DFT results

Within r2SCAN+rVV10, one Cu atom on a substrate-free 1T-HfSe₂ single layer with an isolated Se vacancy in the upper atomic plane of Se (where it lands from above) (remark: the spin state depends on the k-mesh) is found to have a Hirshfeld moment of Cu of 0.01 μB and a net spin moment of 1 μB.

Within r2SCAN+rVV10, one copper atom on free-standing monolayer 1H-MoSe₂ with one molybdenum vacancy (where it lands) (remark: the spin state depends on the k-mesh) is found to have a Hirshfeld moment of Cu of 0.34 μB and a net spin moment of 3 μB.

one Cu atom on free-standing graphene with a six-atom hole (one ring) whose 6 rim atoms are replaced by O (at the transition state for passing through) was studied in r2SCAN+rVV10 (remark: the spin state depends on the k-mesh), where its Hirshfeld moment of Cu equals 0.49 μB and its net spin moment equals 0.76 μB.